formula	space group	method	cell volume per atom [A^3/atom]
LiCa₂ScSe₄	No. 10	r²SCAN	23.2